First-principles data

Q: What does DFT (PBEsol) give for the band of the wag of NH2 bonded to Si (mixed with the Si-N stretch of NH2 bonded to Si; 3 modes per cell) at the reacting site before the step N-H* + SiMe3(NMe2) → N-SiMe3* + HNMe2 on Si(100)-(2×1), with one NH2 and one H on each dimer, and every NH2 on the same side of the row (1.2 nm² cell) (remark: less sure, as it couples to atoms that were held)?
A: The harmonic wavenumber (intensity-weighted mean) is 516 cm-1.